cubic ordered Mg₀.₁₂₅Zn₀.₈₇₅Se (F4̄3m, #216), yttrium on the magnesium site, ordered alloy
functional: HSE06 hybrid DFT
distance from the Y atom to its nearest neighbour, Se (charge +1): 2.67 Å
displacement of the Y atom from the lattice site (charge +1): 0.04 Å